crystal & symmetry & case & method & remark & result \\
\hline
α-cristobalite SiO$_2$(101) with 4.9 Si-CH$_3$ per nm² and adsorbed WF$_6$ & - & associative (non-dissociative) adsorption at 0.61 nm⁻² & rev-vdW-DF2//r2SCAN+rVV10 & not checked against measurements; at best metastable, as a reacted form is lower in r2SCAN+rVV10 & adsorption energy (negative if bound) -0.19 eV \\
an isolated pair of neutral Ir and Tl atoms & - & lowest electronic state found, relative to the separate atoms & scalar-relativistic LDA & not checked against measurements; lacks spin-orbit coupling, which matters here & interaction energy (2 Å apart) 0.076 eV; interaction energy (2.2 Å apart) -2.620 eV; interaction energy (2.4 Å apart) -3.464 eV \\
melt-quenched amorphous InGaZnO$_4$ (quench rate 270 K/ps) & - & In atom (bonded to 5 O at 2.07 to 2.20 Å), no defects, quench #2 & HSE06 on r2SCAN geometries & such values missed their lab check, which had only other elements; a learned potential made the glass & quadrupole coupling C_Q of ¹¹⁵In -198 MHz \\
ScNiGe & Pnma & r2SCAN structure, axes b < a < c & HSE06 + Boltzmann transport with a constant relaxation time & the same calculation in r2SCAN missed its lab check on Hall coefficients for a constant mean free path; so anisotropic that a polycrystal's value can lie far from the mean & ordinary weak-field Hall coefficient at 295 K (negative if electron-like) (field along a) 5.71 ×10⁻¹⁰ m³/C; ordinary weak-field Hall coefficient at 295 K (negative if electron-like) (field along b) 1.46 ×10⁻¹⁰ m³/C; ordinary weak-field Hall coefficient at 295 K (negative if electron-like) (field along c) 1.84 ×10⁻¹⁰ m³/C; ordinary weak-field Hall coefficient at 295 K (negative if electron-like) (averaged over directions) 3.00 ×10⁻¹⁰ m³/C \\